Calculations on tetragonal CuSO₄(101) surface (P-42c) (7.9 Å film) with HSE yield a net magnetization of 0.2 μB/atom.
Calculations on a neutral vacant Gd site (Vac_Gd) in cubic GdCu₄In (F-43m) (24-atom cell) with HSE12s (remark: doubtful: the k-mesh, or the interpolation on it, may be too coarse) yield a cell spin magnetic moment of 21 μB.
Calculations on Pd substituting for Rh in Hf2RhNiCu2Al2 (P-4m2) (1 in 4) with vdW-DF2 yield a density of states within about 0.4 eV of the Fermi energy of 0.496 states/eV per atom.
Calculations on a Tl substitutional on In (Tl_In) in hexagonal Ti₄InN₂S (P-6m2) (1 in 4) with DFT-LDA (remark: doubtful: it includes the strain energy of another functional's geometry) yield a substitutional energy of 0.4 eV.
With r²SCAN, we obtain for an atomically thin sheet of rhombohedral ZrTi₃Te₈ (R-3m) (3 layers) (remark: doubtful) a density of states within about 0.2 eV of the Fermi energy of 0.300 states/eV per atom.
With GGA-PBEsol, we obtain for the (101) surface of V3Rh2 (I4/mmm) (8.6 Å film) a surface formation energy of 3.1 J m⁻².
Calculations on orthorhombic MgAlGaO₄ (Imma) with r²SCAN yield an average distance from Ga to its 6 nearest neighbors of 1.989 Å.
Calculations on a Sb substitutional on Te (Sb_Te) in hexagonal InGaSTe (P-6m2) (1 in 8) with r2SCAN+D3(BJ) yield a substitutional energy of 1.1 eV.
Calculations on tetragonal TiPd₃(100) surface (I4/mmm) (5.8 Å film) with MACE-MPA-0 (machine-learned potential) yield a surface formation energy of 1.8 J m⁻².
With TASK, we obtain for a neutral Rb vacancy (13-fold site) in Rb5RhSeO2 (P4/mmm) (36-atom cell) a cell spin magnetic moment of 7.001 μB and a largest single-site spin moment (m_max) of 1.346 μB.
With WC, we obtain for a neutral O interstitial in Fe3Ni20B6 (Fm-3m) (29-atom cell) a density of states within about 0.4 eV of the Fermi energy of 0.841 states/eV per atom, a spin polarization near the Fermi level of -12.96 %, a cell spin magnetic moment of 11.09 μB and a largest single-site spin moment (m_max) of 2.826 μB.
Calculations on Nb3W6Ta2Mo (Immm) with GGA-PBEsol yield a longitudinal sound velocity vl (polycrystalline) of 5.083 km s⁻¹, an aggregate shear-wave velocity VS of 2.584 km s⁻¹ and a Debye temperature derived from elastic moduli of 340.1 K.
With r²SCAN, we obtain for cubic Rh₂NiSn(110) surface (Fm-3m) (4.3 Å film) a net magnetization of 0.6 μB/atom.
With r²SCAN, we obtain for a Ca substitutional on Nb (Ca_Nb) in hexagonal LiNbO₂ (P6₃/mmc) (1 in 8) a substitutional energy of 2.0 eV.
Calculations on V2ZnN (R-3m) with DFT-LDA yield a density of states within about 0.4 eV of the Fermi energy of 0.709 states/eV per atom.
Calculations on a Tl substitutional on Cd (Tl_Cd) (site 1 of 5) in monoclinic Cd₅STe₄ (Cm) (1 in 15) with r²SCAN (remark: doubtful) yield a substitutional energy of 1.4 eV.
Calculations on Ni3Si (Pm-3m) with SOGGA yield a density of states within about 0.4 eV of the Fermi energy of 0.642 states/eV per atom.
Calculations on t-HfO₂(101) surface (14.6 Å film) with DFT-LDA (remark: doubtful: it includes the strain energy of another functional's geometry) yield a surface formation energy of 1.5 J m⁻².
Calculations on a neutral vacant Mo site (Vac_Mo) (site 3 of 4) in trigonal Mo₄S₂SeTe₅ (P3m1) (36-atom cell, from the pure elements) with DFT-LDA (remark: doubtful: it includes the strain energy of another functional's geometry) yield a defect formation enthalpy ΔHf of 4.1 eV.
With HISS, we obtain for orthorhombic Ba₂SnBi₂(100) surface (Cmc2₁) (9.4 Å film) a calculated band gap of 0.8 eV.
Calculations on the (110) surface of Ti6C5 (C2/m) (13.1 Å film) with vdW-DF3-opt1 yield a density of states within about 0.2 eV of the Fermi energy of 0.440 states/eV per atom.
With vdW-DF3-opt2, we obtain for the (110) surface of CaMgAgGa (F-43m) (9.8 Å film) (remark: doubtful: it includes the strain energy of another functional's geometry) a surface formation energy of 0.8 J m⁻².
With GGA-PBEsol, we obtain for a W substitutional on Sc (W_Sc) in tetragonal Sc₄IrZn₃ (P4/mmm) (1 in 16) a density of states within about 0.4 eV of the Fermi energy of 0.623 states/eV per atom.
Calculations on GdCrO₄ zircon(110) surface (5.1 Å film) with HSE (remark: doubtful) yield a calculated band gap of 2.4 eV.